Calculated properties

| Formula | Symmetry | Theory | Work function φ [eV] |
|---|---|---|---|
| FeSc3Ge3 (20-1) surface | C2/m | r2SCAN | 3.2 |